{"formula": "the reaction SiHCl3* → SiHCl2* + Cl* on Ni-terminated δ-Ni2Si(100) (axes b < a < c) precovered with 2.9 PF3 per nm²", "case": "1.05 nm² cell", "xc": "optB88-vdW//rev-vdW-DF2", "remark": "the same calculation in rev-vdW-DF2 missed its lab check on clean surfaces' barriers; the layer rearranges into a higher form than its reference, and a lower one may exist", "reverse Ea relative to isolated adsorbed products [eV]": 1.03, "transition-state energy referenced to the vapor-phase reactant [eV]": -0.86, "transition-state energy relative to that on the clean surface, both referenced to the gas phase [eV]": 0.37}
{"formula": "SiH₃CH₃* → SiH₂CH₃* + H* step on IrSi(011) with Si termination, axes b < a < c, and 5.1 F per nm² preadsorbed", "case": "in-plane cell area 1.57 nm²", "xc": "rev-vdW-DF2", "remark": "this method missed its lab check on clean surfaces' barriers", "reverse Ea relative to isolated adsorbed products [eV]": 1.70}
{"formula": "dissociation of adsorbed SiH₃CH₃ into SiH₂CH₃* and H* on Si-terminated NbSi₂(10-12) bearing 3.9 N(CH₃)₂ per nm²", "case": "in-plane cell area 1.53 nm²", "xc": "optB88-vdW//rev-vdW-DF2", "remark": "the same calculation in rev-vdW-DF2 missed its lab check on clean surfaces' barriers; the surface itself rearranges; the layer rearranges into a higher form than its reference, and a lower one may exist", "reverse Ea relative to isolated adsorbed products [eV]": 0.86}
{"formula": "SiH₂Cl₂* → SiH₂Cl* + Cl* on Si-terminated C54-TiSi₂(111) with preadsorbed C₆H₆ at 1.7 nm⁻²", "case": "in-plane cell area 1.82 nm²", "xc": "r2SCAN+rVV10//rev-vdW-DF2", "remark": "the same calculation in rev-vdW-DF2 missed its lab check on clean surfaces' barriers; the saddle has no imaginary mode on a rigid slab", "reverse Ea relative to isolated adsorbed products [eV]": 0.62, "transition-state energy referenced to the vapor-phase reactant [eV]": -0.36}